First-principles data

O-precovered W(110) (θ = 0.5 ML, threefold hollows, 2×1 structure), MoO2Cl2 adsorbed on a full inhibitor layer of (dimethylamino)trimethylsilane (bound by SiMe3(NMe2) → SiC3H9* + C2H6N*; 1.2 per nm²), less one molecule per cell,, at a gas pressure of 10 Pa, in a 1.70 nm² simulation cell | transition-state theory on r²SCAN+rVV10 (remark: not checked against measurements; with estimated vibrations) | log10 of the equilibrium fractional coverage by the intact molecule at 400 °C, ignoring reactions 0.0
Mo(110), with half a layer of O in threefold hollows (2×1), MoCl5 adsorbed on a full inhibitor layer of (dimethylamino)trimethylsilane (bound by SiMe3(NMe2) → SiC3H9* + C2H6N*; 1.1 per nm²), less one molecule per cell,, 1.82 nm² cell, gas at 10 Pa | transition-state theory on rev-vdW-DF2//r²SCAN+rVV10 (remark: not checked against measurements; with estimated vibrations) | log10 of the equilibrium fractional coverage by the intact molecule at 400 °C, ignoring reactions 0.0
methylated amorphous SiO2 (a model of SiOCH), with 2.8 Si-CH3 and 1.4 OH per nm², reaction C10H23Si* + H2 → C10H24Si + H* at a full inhibitor layer of (dimethylamino)dimethyl(octyl)silane (bound by SiMe2(nOct)(NMe2) + H* → SiC10H23* + C2H7N; 0.7 per nm²), 1.45 nm² cell | r²SCAN+rVV10 (remark: one patch of a glass that a learned potential made; the slab may have a lower form) | product-state length of the newly formed H–O bond 0.96 Å
a-HfO₂ (6.7 OH/nm²), reaction HfCl4 → HfCl3* + Cl* at a full inhibitor layer of imidazole (bound by imidazole + OH* → C3H3N2* + H2O; 3.3 per nm²), at a gas pressure of 10 Pa, in a 1.19 nm² simulation cell | transition-state theory on optB88-vdW//r²SCAN+rVV10 (remark: not checked against measurements; from a constrained structure, not a true saddle; one patch of a glass that a learned potential made; the product can fall back, so it assumes a further step that takes 1 s; with estimated vibrations) | log10 of the net rate per site in s⁻¹ at 150 °C, for this reaction in the absence of competing ones -5.9 | log10 of the net rate per site in s⁻¹ at 250 °C, for this reaction in the absence of competing ones -4.5 | log10 of the net rate per site in s⁻¹ at 350 °C, for this reaction in the absence of competing ones -3.6
bare TiN(100), reaction [C5H9O2]* + Mo(CO)6 → [C5H9O2]Mo(CO)5* + CO at a full inhibitor layer of pivalic acid (bound by tBuCOOH → C5H9O2* + ½ H2; 3.9 per nm²), 1.78 nm² cell, gas at 10 Pa | transition-state theory on optB88-vdW//r²SCAN+rVV10 (remark: not checked against measurements; from a constrained structure, not a true saddle; its electronic state is in doubt; the final products' energy is unknown; the reference layer relaxed to a lower form; with estimated vibrations) | log10 of the net rate per site in s⁻¹ at 150 °C, for this reaction in the absence of competing ones -63.5 | log10 of the net rate per site in s⁻¹ at 250 °C, for this reaction in the absence of competing ones -51.7 | log10 of the net rate per site in s⁻¹ at 350 °C, for this reaction in the absence of competing ones -43.7
clean (111) facet of Cu, reaction Co(CO)3(NO) → Co(CO)2(NO)* + CO* at a full inhibitor layer of aniline (bound by aniline → C6H6N* + ½ H2; 5.4 per nm²), at a gas pressure of 10 Pa, in a 1.48 nm² simulation cell | transition-state theory on r²SCAN+rVV10 (remark: not checked against measurements; a surface atom is drawn up, over an unknown barrier; an unconfirmed saddle; the product can fall back, so it assumes a further step that takes 1 s; with estimated vibrations) | log10 of the net rate per site in s⁻¹ at 150 °C, for this reaction in the absence of competing ones -38.8 | log10 of the net rate per site in s⁻¹ at 250 °C, for this reaction in the absence of competing ones -33.8 | log10 of the net rate per site in s⁻¹ at 350 °C, for this reaction in the absence of competing ones -30.5
clean (111) facet of Rh, reaction [C4H9S]* + Ru(EtCp)2 → EtCp* + [C4H9S]Ru(EtCp) (Ru(EtCp)2 = bis(ethylcyclopentadienyl)ruthenium) at a full inhibitor layer of butanethiol (bound by BuSH → C4H9S* + ½ H2; 7.0 per nm²), at a gas pressure of 10 Pa, in a 0.99 nm² simulation cell | transition-state theory on rev-vdW-DF2//r²SCAN+rVV10 (remark: not checked against measurements; a structure isn't fully relaxed; a surface atom is drawn up, over an unknown barrier; an inhibitor lifts off the surface, over an unknown barrier; from a constrained structure, not a true saddle; its electronic state is in doubt; r2SCAN+rVV10's magnetism here may be an artefact; with estimated vibrations) | log k (base 10, k in s⁻¹) for the surface reaction from the adsorbed state at 250 °C -34.3
clean (0001) facet of Ru, reaction Ru(acac)2(CO)2 → Ru(acac)(CO)2* + acac* (Ru(acac)2(CO)2 = bis(acetylacetonato)dicarbonylruthenium) at a full inhibitor layer of acetic acid (bound by AcOH → C2H3O2* + ½ H2; 7.6 per nm²), at a gas pressure of 10 Pa, in a 1.57 nm² simulation cell | transition-state theory on optB88-vdW//r²SCAN+rVV10 (remark: not checked against measurements; a surface atom is drawn up, over an unknown barrier; from a constrained structure, not a true saddle; the final products' energy is unknown; with estimated vibrations) | log10 of the net rate per site in s⁻¹ at 150 °C, for this reaction in the absence of competing ones -78.5 | log10 of the net rate per site in s⁻¹ at 250 °C, for this reaction in the absence of competing ones -64.1 | log10 of the net rate per site in s⁻¹ at 350 °C, for this reaction in the absence of competing ones -54.4
a-MoO₃ with 4.1 OH/nm² (Mo native oxide model), HfCl4 adsorbed on a full inhibitor layer of pyridine (bound by pyridine → C5H4N* + H*; 2.0 per nm²), simulation cell cross-section 1.46 nm² | r²SCAN+rVV10 (remark: its electronic state is in doubt; one patch of a glass that a learned potential made) | shortest adsorbate–surface Cl–H distance (Cl of the adsorbate, H of the surface) 2.05 Å | shortest adsorbate–surface Hf–O distance (Hf of the adsorbate, O of the surface) 1.91 Å | height of the precursor Hf atom above the topmost heavy atom of the undisturbed layer -1.0 Å | net QTAIM (Bader) charge of the adsorbed species -0.25 e
native oxide of tungsten, modeled as amorphous WO₃ with 4.1 OH per nm², MoO2Cl2 adsorbed on a full inhibitor layer of trimethoxy(propyl)silane (bound by Si(nPr)(OMe)3 + H* → SiC5H13O2* + CH4O; 2.0 per nm²), at a gas pressure of 10 Pa, in a 1.46 nm² simulation cell | transition-state theory on rev-vdW-DF2//r²SCAN+rVV10 (remark: not checked against measurements; one patch of a glass that a learned potential made; with estimated vibrations) | log10 of the equilibrium fractional coverage by the intact molecule at 400 °C, ignoring reactions -10.0